{"formula": "gas-phase reaction HCl + Si(NH2)(OSiH3)3 → NH3 + SiCl(OSiH3)3", "case": "second reactant: a molecular model of an amino group on oxide; surface modeled: silicon oxynitride", "xc": "ωB97M-V//ωB97X-D3(BJ)", "Eckart tunneling factor at the highest transition state (100 °C)": 1, "Eckart tunneling factor at the highest transition state (200 °C)": 1, "Eckart tunneling factor at the highest transition state (300 °C)": 1, "Eckart tunneling factor at the highest transition state (400 °C)": 1}
{"formula": "the gas-phase protolysis Al(CH3)3 + CH3CH(CH3)OH → Al(CH3CH(CH3)O)(CH3)2 + CH4", "xc": "ωB97M-V//ωB97X-D3(BJ)", "Eckart tunneling factor at the highest transition state (100 °C)": 1, "Eckart tunneling factor at the highest transition state (200 °C)": 1, "Eckart tunneling factor at the highest transition state (300 °C)": 1, "Eckart tunneling factor at the highest transition state (400 °C)": 1}
{"formula": "gas-phase reaction WCl5 + Si(OH)(OSiH3)3 → W(OH)Cl4 + SiCl(OSiH3)3", "case": "second reactant: a molecular model of a lone silanol; surface modeled: silica", "xc": "ωB97M-V//ωB97X-D3(BJ)", "Eckart tunneling factor at the highest transition state (100 °C)": 1, "Eckart tunneling factor at the highest transition state (200 °C)": 1, "Eckart tunneling factor at the highest transition state (300 °C)": 1, "Eckart tunneling factor at the highest transition state (400 °C)": 1}
{"formula": "the gas-phase reaction MoOCl4 + Si(OCH3)(OSiH3)3 → MoO(CH3O)Cl3 + SiCl(OSiH3)3", "case": "second reactant: a molecular model of a methoxy group; surface modeled: silica", "xc": "ωB97M-V//ωB97X-D3(BJ)", "Eckart tunneling factor at the highest transition state (100 °C)": 1, "Eckart tunneling factor at the highest transition state (200 °C)": 1, "Eckart tunneling factor at the highest transition state (300 °C)": 1, "Eckart tunneling factor at the highest transition state (400 °C)": 1}
{"formula": "protolysis reaction NbCl₅(g) + HN(CH₃)₂(g) → Nb(N(CH₃)₂)Cl₄(g) + HCl(g)", "xc": "ωB97M-V//ωB97X-D3(BJ)", "Eckart tunneling factor at the highest transition state (100 °C)": 1.3, "Eckart tunneling factor at the highest transition state (200 °C)": 1.2, "Eckart tunneling factor at the highest transition state (300 °C)": 1.1, "Eckart tunneling factor at the highest transition state (400 °C)": 1.1}
{"formula": "gas-phase reaction Hf(CH3)2Cp2 + SiH3NHSiH3 → Hf(N(SiH3)2)(CH3)Cp2 + CH4", "case": "second reactant: a molecular model of an imide bridge; surface modeled: silicon nitride", "xc": "ωB97M-V//ωB97X-D3(BJ)", "Eckart tunneling factor at the highest transition state (100 °C)": 2.5, "Eckart tunneling factor at the highest transition state (200 °C)": 1.7, "Eckart tunneling factor at the highest transition state (300 °C)": 1.4, "Eckart tunneling factor at the highest transition state (400 °C)": 1.3}
{"formula": "gas-phase protolysis MoCp(CO)2(NO) + HCOOH → Mo(HCOO)(CO)2(NO) + CpH", "xc": "ωB97M-V//ωB97X-D3(BJ)", "Eckart tunneling factor at the highest transition state (100 °C)": 3.6, "Eckart tunneling factor at the highest transition state (200 °C)": 2.2, "Eckart tunneling factor at the highest transition state (300 °C)": 1.7, "Eckart tunneling factor at the highest transition state (400 °C)": 1.5}
{"formula": "gas-phase insertion Pt(CH3)3Cp + SiH2 → Pt(SiH2CH3)(CH3)2Cp", "xc": "ωB97M-V//ωB97X-D3(BJ)", "Eckart tunneling factor at the highest transition state (100 °C)": 1, "Eckart tunneling factor at the highest transition state (200 °C)": 1, "Eckart tunneling factor at the highest transition state (300 °C)": 1, "Eckart tunneling factor at the highest transition state (400 °C)": 1}
{"formula": "gas-phase silylation Ru(C2H5)Cp(CO)2 + SiHCl3 → Ru(SiCl3)Cp(CO)2 + C2H6", "xc": "ωB97M-V//ωB97X-D3(BJ)", "Eckart tunneling factor at the highest transition state (100 °C)": 1, "Eckart tunneling factor at the highest transition state (200 °C)": 1, "Eckart tunneling factor at the highest transition state (300 °C)": 1, "Eckart tunneling factor at the highest transition state (400 °C)": 1}
{"formula": "the gas-phase abstraction GeH4 + CH3 → GeH3 + CH4", "xc": "ωB97M-V//ωB97X-D3(BJ)", "Eckart tunneling factor at the highest transition state (100 °C)": 1.3, "Eckart tunneling factor at the highest transition state (200 °C)": 1.2, "Eckart tunneling factor at the highest transition state (300 °C)": 1.1, "Eckart tunneling factor at the highest transition state (400 °C)": 1.1}
{"formula": "gas-phase reaction SiCl3(CH2CH2CH3) + SiH(NH2)3 → SiHCl2(CH2CH2CH3) + SiCl(NH2)3", "case": "second reactant: a molecular model of a hydride on nitride; surface modeled: silicon nitride", "xc": "ωB97M-V//ωB97X-D3(BJ)", "Eckart tunneling factor at the highest transition state (100 °C)": 1, "Eckart tunneling factor at the highest transition state (200 °C)": 1, "Eckart tunneling factor at the highest transition state (300 °C)": 1, "Eckart tunneling factor at the highest transition state (400 °C)": 1}
{"formula": "vapor-phase conversion of MoO₂F₂ and SiH₂Cl₂ into MoO₂ClF and SiH₂ClF by exchange of ligands", "xc": "ωB97M-V//ωB97X-D3(BJ)", "Eckart tunneling factor at the highest transition state (100 °C)": 1, "Eckart tunneling factor at the highest transition state (200 °C)": 1, "Eckart tunneling factor at the highest transition state (300 °C)": 1, "Eckart tunneling factor at the highest transition state (400 °C)": 1}
{"formula": "reaction of MoO₂F₂ with SiH₄ to form MoO₂(SiH₃)F and HF in the gas phase", "xc": "ωB97M-V//ωB97X-D3(BJ)", "Eckart tunneling factor at the highest transition state (100 °C)": 2, "Eckart tunneling factor at the highest transition state (200 °C)": 1.5, "Eckart tunneling factor at the highest transition state (300 °C)": 1.3, "Eckart tunneling factor at the highest transition state (400 °C)": 1.2}
{"formula": "gas-phase abstraction pathway from CuI + SiH₃ to Cu + SiH₃I", "xc": "ωB97M-V//ωB97X-D3(BJ)", "Eckart tunneling factor at the highest transition state (100 °C)": 1, "Eckart tunneling factor at the highest transition state (200 °C)": 1, "Eckart tunneling factor at the highest transition state (300 °C)": 1, "Eckart tunneling factor at the highest transition state (400 °C)": 1}
{"formula": "gas-phase silylation Rh(acac)(cod) + SiH4 → Rh(SiH3)(cod) + Hacac", "case": "Hacac: acetylacetone (enol), acac: acetylacetonate, cod: 1,5-cyclooctadiene", "xc": "ωB97M-V//ωB97X-D3(BJ)", "Eckart tunneling factor at the highest transition state (100 °C)": 1, "Eckart tunneling factor at the highest transition state (200 °C)": 1, "Eckart tunneling factor at the highest transition state (300 °C)": 1, "Eckart tunneling factor at the highest transition state (400 °C)": 1}
{"formula": "gas-phase reaction Hf(CH3)2Cp2 + SiH(NH2)3 → HfH(CH3)Cp2 + Si(CH3)(NH2)3", "case": "second reactant: a molecular model of a hydride on nitride; surface modeled: silicon nitride", "xc": "ωB97M-V//ωB97X-D3(BJ)", "Eckart tunneling factor at the highest transition state (100 °C)": 1, "Eckart tunneling factor at the highest transition state (200 °C)": 1, "Eckart tunneling factor at the highest transition state (300 °C)": 1, "Eckart tunneling factor at the highest transition state (400 °C)": 1}
{"formula": "homogeneous gas-phase protolytic reaction between GaF₃ and HCOOH producing Ga(HCOO)F₂ and HF", "xc": "ωB97M-V//ωB97X-D3(BJ)", "Eckart tunneling factor at the highest transition state (100 °C)": 1, "Eckart tunneling factor at the highest transition state (200 °C)": 1, "Eckart tunneling factor at the highest transition state (300 °C)": 1, "Eckart tunneling factor at the highest transition state (400 °C)": 1}
{"formula": "the gas-phase reaction Hf(CH3O)3Cp + Si(NH2)4 → Hf(NHSi(NH2)3)(CH3O)3 + CpH", "case": "second reactant: a molecular model of an amino group; surface modeled: silicon nitride", "xc": "ωB97M-V//ωB97X-D3(BJ)", "remark": "another of the model's groups binds in the highest saddle, which may lie too low", "Eckart tunneling factor at the highest transition state (100 °C)": 2.5, "Eckart tunneling factor at the highest transition state (200 °C)": 1.7, "Eckart tunneling factor at the highest transition state (300 °C)": 1.5, "Eckart tunneling factor at the highest transition state (400 °C)": 1.3}
{"formula": "gas-phase reaction HCl + SiF(OSiH3)3 → HF + SiCl(OSiH3)3", "case": "second reactant: a molecular model of a fluoride; surface modeled: silica", "xc": "ωB97M-V//ωB97X-D3(BJ)", "Eckart tunneling factor at the highest transition state (100 °C)": 1, "Eckart tunneling factor at the highest transition state (200 °C)": 1, "Eckart tunneling factor at the highest transition state (300 °C)": 1, "Eckart tunneling factor at the highest transition state (400 °C)": 1}
{"formula": "gas-phase reaction Zr(N(CH3)2)4 + Si(NH2)4 → Zr(NHSi(NH2)3)(N(CH3)2)3 + HN(CH3)2", "case": "second reactant: a molecular model of an amino group; surface modeled: silicon nitride", "xc": "ωB97M-V//ωB97X-D3(BJ)", "remark": "another of the model's groups binds in the highest saddle, which may lie too low", "Eckart tunneling factor at the highest transition state (100 °C)": 1, "Eckart tunneling factor at the highest transition state (200 °C)": 1, "Eckart tunneling factor at the highest transition state (300 °C)": 1, "Eckart tunneling factor at the highest transition state (400 °C)": 1}
{"formula": "the gas-phase ligand exchange TaI5 + SiH2Cl2 → TaHI4 + SiHCl2I", "xc": "ωB97M-V//ωB97X-D3(BJ)", "Eckart tunneling factor at the highest transition state (100 °C)": 1, "Eckart tunneling factor at the highest transition state (200 °C)": 1, "Eckart tunneling factor at the highest transition state (300 °C)": 1, "Eckart tunneling factor at the highest transition state (400 °C)": 1}
{"formula": "gas-phase reaction Ru(C2H5)Cp(CO)2 + Si(OH)(OSiH3)3 → RuCp(OH)(CO)2 + Si(OSiH3)3(CH2CH3)", "case": "second reactant: a molecular model of a lone silanol; surface modeled: silica", "xc": "ωB97M-V//ωB97X-D3(BJ)", "Eckart tunneling factor at the highest transition state (100 °C)": 1, "Eckart tunneling factor at the highest transition state (200 °C)": 1, "Eckart tunneling factor at the highest transition state (300 °C)": 1, "Eckart tunneling factor at the highest transition state (400 °C)": 1}
{"formula": "reaction of Si(CH₃)₄ with Si₂H₆ to form CH₃Si(CH₃)₂SiH₃ and SiH₃CH₃ in the gas phase", "xc": "ωB97M-V//ωB97X-D3(BJ)", "Eckart tunneling factor at the highest transition state (100 °C)": 1.1, "Eckart tunneling factor at the highest transition state (200 °C)": 1.1, "Eckart tunneling factor at the highest transition state (300 °C)": 1, "Eckart tunneling factor at the highest transition state (400 °C)": 1}
{"formula": "the gas-phase ligand exchange WOCl4 + SiH3N(CH3)2 → WO(N(CH3)2)Cl3 + SiH3Cl", "xc": "ωB97M-V//ωB97X-D3(BJ)", "Eckart tunneling factor at the highest transition state (100 °C)": 1, "Eckart tunneling factor at the highest transition state (200 °C)": 1, "Eckart tunneling factor at the highest transition state (300 °C)": 1, "Eckart tunneling factor at the highest transition state (400 °C)": 1}
{"formula": "gas-phase oxidative addition of NH₃ to NiCl₂ to form NiH(NH₂)Cl₂", "xc": "ωB97M-V//ωB97X-D3(BJ) (ωB97X-V for some structures)", "Eckart tunneling factor at the highest transition state (100 °C, singlet path)": 1.1, "Eckart tunneling factor at the highest transition state (200 °C, singlet path)": 1.1, "Eckart tunneling factor at the highest transition state (300 °C, singlet path)": 1, "Eckart tunneling factor at the highest transition state (400 °C, singlet path)": 1}
{"formula": "gas-phase reaction Mo(CO)5 + Si(OH)2(OSiH3)2 → MoH(OSi(OH)(OSiH3)2)(CO)5", "case": "second reactant: a molecular model of a geminal silanol; surface modeled: silica", "xc": "ωB97M-V//ωB97X-D3(BJ)", "Eckart tunneling factor at the highest transition state (100 °C)": 2.8, "Eckart tunneling factor at the highest transition state (200 °C)": 1.8, "Eckart tunneling factor at the highest transition state (300 °C)": 1.5, "Eckart tunneling factor at the highest transition state (400 °C)": 1.3}
{"formula": "gas-phase reaction Ru(EtCp)2 + SiH(NH2)3 → RuH(EtCp) + Si(NH2)3(cyclo[C(CH2CH3)CHCHCHCH])", "case": "second reactant: a molecular model of a hydride on nitride; surface modeled: silicon nitride", "xc": "ωB97M-V//ωB97X-D3(BJ)", "remark": "another of the model's groups binds in the highest saddle, which may lie too low", "Eckart tunneling factor at the highest transition state (100 °C)": 1, "Eckart tunneling factor at the highest transition state (200 °C)": 1, "Eckart tunneling factor at the highest transition state (300 °C)": 1, "Eckart tunneling factor at the highest transition state (400 °C)": 1}
{"formula": "the gas-phase reaction Si(CH3)3(N(CH3)2) + cyclo[OSiH2OSiH2OSiH2OSiH2] → Si(CH3)3(OSiH2OSiH2OSiH2OSiH2N(CH3)2)", "case": "second reactant: a molecular model of a siloxane ring of four Si; surface modeled: silica", "xc": "ωB97M-V//ωB97X-D3(BJ)", "Eckart tunneling factor at the highest transition state (100 °C)": 1, "Eckart tunneling factor at the highest transition state (200 °C)": 1, "Eckart tunneling factor at the highest transition state (300 °C)": 1, "Eckart tunneling factor at the highest transition state (400 °C)": 1}
{"formula": "the gas-phase ligand exchange Si(CH3)3(N(CH3)2) + SiH3N(CH3)2 → Si(CH3)2(N(CH3)2)2 + SiH3CH3", "xc": "ωB97M-V//ωB97X-D3(BJ)", "Eckart tunneling factor at the highest transition state (100 °C)": 1, "Eckart tunneling factor at the highest transition state (200 °C)": 1, "Eckart tunneling factor at the highest transition state (300 °C)": 1, "Eckart tunneling factor at the highest transition state (400 °C)": 1}
{"formula": "Ni(dmap)2 + H → Ni(CH₃N(CH₃)CH₂C(CH₃)O)(dmap) + H₂ abstraction channel in the gas phase", "case": "dmap: 1-dimethylamino-2-propoxide", "xc": "ωB97M-V//ωB97X-D3(BJ)", "Eckart tunneling factor at the highest transition state (100 °C)": 1.1, "Eckart tunneling factor at the highest transition state (200 °C)": 1.1, "Eckart tunneling factor at the highest transition state (300 °C)": 1, "Eckart tunneling factor at the highest transition state (400 °C)": 1}
{"formula": "gas-phase silylation SiH(N(CH3)2)3 + SiH4 → CH3N(CH3)Si(N(CH3)2)(SiH3)N(CH3)CH3 + H2", "xc": "ωB97M-V//ωB97X-D3(BJ)", "Eckart tunneling factor at the highest transition state (100 °C)": 5.8, "Eckart tunneling factor at the highest transition state (200 °C)": 2.5, "Eckart tunneling factor at the highest transition state (300 °C)": 1.8, "Eckart tunneling factor at the highest transition state (400 °C)": 1.5}
{"formula": "vapor-phase conversion of MoO₂I₂ and SiH(CH₃)₃ into MoH(O)₂I and SiI(CH₃)₃ by exchange of ligands", "xc": "ωB97M-V//ωB97X-D3(BJ)", "Eckart tunneling factor at the highest transition state (100 °C)": 1, "Eckart tunneling factor at the highest transition state (200 °C)": 1, "Eckart tunneling factor at the highest transition state (300 °C)": 1, "Eckart tunneling factor at the highest transition state (400 °C)": 1}